First-principles data

According to DFT (PBEsol), the Au-Cu-Sn compound Au3Cu5Sn8 (P-3m1) has a unit-cell parameter a of 4.201 Å, a lattice constant c of 20.74 Å, a density ρ of 9.736 g/cm^3 and an avg. NN distance r_NN of 2.638 Å.
According to DFT (PBEsol), ZrTiO4 (Cmmm) (+0.8% biaxial strain in the (100) plane) has a unit-cell parameter a of 6.616 Å, a unit cell dimension b of 6.760 Å, a lattice constant c of 3.132 Å, a density ρ of 4.814 g/cm^3, an avg. NN distance r_NN of 1.990 Å and a shortest Ti–X distance (X in the first shell) of 1.951 Å. Experiment gives unstrained ZrTiO4 (orthorhombic, Pbcn) a density of 5.15 g/cm³ (theoretical density from unit cell).
At the r2SCAN meta-GGA level, hafnium zirconium titanium nitride (HfZrTi4N6) (C2/m) shows a unit-cell parameter a of 15.93 Å, a unit cell dimension b of 3.080 Å, a lattice constant c of 5.342 Å, a density ρ of 7.331 g/cm^3, an avg. NN distance r_NN of 2.156 Å and a β (conventional cell) of 109.6 °.
At the PBE+D3(BJ) level, SSb2SeTe (R3m) shows a unit-cell parameter a of 4.058 Å, a lattice constant c of 28.23 Å, a density ρ of 5.965 g/cm^3 and an avg. NN distance r_NN of 2.870 Å.